Simulation summary

## Mg2Ga2Te2Se3 [P-3m1, No. 164]
r²SCAN+D3(BJ) results
mass density: 4.951 g/cm³
average nearest-neighbor distance: 2.602 Å
lattice constant a: 3.986 Å
lattice parameter c: 16.58 Å
mean first-shell distance ⟨R⟩ for the Te site: 2.512 Å

## Ga4Al3NAs6 [R3m]
HSE06 hybrid DFT results
mass density: 4.650 g/cm³
average nearest-neighbor distance: 2.340 Å
lattice constant a: 3.899 Å
lattice parameter c: 66.98 Å
average nearest-neighbor distance at the 4-coordinate N site: 2.210 Å

## NiCo2Pd [P3m1]
DFT (PBEsol) results
mass density: 10.11 g/cm³
average nearest-neighbor distance: 2.446 Å
lattice constant a: 2.560 Å
lattice parameter c: 8.187 Å
average nearest-neighbor distance at the 12-coordinate Ni site: 2.547 Å

## Ti2TaS6 [C2/m]
r²SCAN+rVV10 results
mass density: 4.469 g/cm³
average nearest-neighbor distance: 2.423 Å
lattice constant a: 13.05 Å
lattice parameter b: 3.393 Å
lattice parameter c: 8.273 Å
angle between the a and c axes of the conventional cell: 107.9 degrees